## Au5InSi [P4/mmm]
r²SCAN results
resistivity–mean free path product along the worst axis: 12.0 ×10⁻¹⁶ Ω m²

## TaVMn4 [F-43m]
r²SCAN results
bare plasma frequency ω_pl: 1.71 eV
RMS Fermi velocity: 1.60 ×10⁵ m/s
resistivity–mean free path product (ρλ): 28.6 ×10⁻¹⁶ Ω m²

## Ca2PtZn2 [C2/c]
r²SCAN results
bulk modulus B: 51 GPa

## Mn4GaSiC2 [P-6m2]
r²SCAN results
DOS at the Fermi level: 0.44 per eV per atom

## Sc5NiGa2 [Pbam]
r²SCAN results
CIELAB lightness L*: 74
a* value: 5
CIE 1976 b* coordinate: 2
CIELAB chroma: 5

## Eu2O2Te [I4/mmm]
r²SCAN results
occupation n_5s per Te atom: 1.7
centre of gravity of the occupied Te 5s states with respect to the Fermi energy: -10.23 eV
occupation n_5p per Te atom: 4.4
centre of gravity of the occupied Te 5p states with respect to the Fermi energy: -1.63 eV

## CsK2Sb2Br9 [P-3m1]
r²SCAN+rVV10 results
occupation n_5p per Cs atom: 6.0
VBM-referenced center of mass of the occupied Cs 5p partial DOS: -7.96 eV
occupation n_3p per K atom: 6.0
VBM-referenced center of mass of the occupied K 3p partial DOS: -13.94 eV
occupation n_5s per Sb atom: 1.9
VBM-referenced center of mass of the occupied Sb 5s partial DOS: -8.08 eV

## CdIn2GeN4 [I-42m]
r²SCAN shifted to the HSE06 gap results
computed absorption onset relative to the band gap: 0.06 eV
threshold energy for direct absorption of 10 per micrometer: 2.38 eV
direct-transition absorption coefficient α(589 nm): 8.5 per μm
ideal solar cell efficiency for a 0.5 μm thick absorber with direct absorption only: 31.1 %

## stage-1 EuC6
r²SCAN results
mean Bader atomic volume of europium: 25.6 Å^3
mean Bader atomic volume of carbon: 8.6 Å^3

## Ba6Ag2Al [Immm]
r²SCAN results
formation energy per atom: -0.15 eV per atom

## MgCr3(SO4)6 [R3]
HSE06 results
computed band gap: 1.40 eV

## YIr2In7 [I4/mmm]
r²SCAN results
CIELAB lightness L*: 80
a* value: -4
CIE 1976 b* coordinate: 9
CIELAB chroma: 10